At the r²SCAN+rVV10 level, intermetallic Cs2NaBi in No. 194 shows a Cs-projected mean phonon frequency of 52 cm-1, a Na-projected mean phonon frequency of 118 cm-1 and a Bi-projected mean phonon frequency of 52 cm-1.